With HSE06 ΔSCF on r2SCAN+rVV10 geometries, we obtain for a C atom (in C4H12NO3Si; bonded to 3 H and Si) of the adsorbed product of the step O-SiMe2(NMe2)* + O3 → O-SiMe(NMe2)(OOOMe)* (earlier: SiMe2(NMe2)2 binds at O-H and loses NMe2 as HNMe2) on hydroxylated α-cristobalite SiO₂(101) (single silanols, 4.9 OH/nm²) (coverage = 0.61/nm2) (remark: its lab check passed, but had no case like this; the product may have lower forms) a C 1s binding energy (referenced to the vacuum level of the adsorbate-free surface, calibrated to one measured line) of 289.89 eV.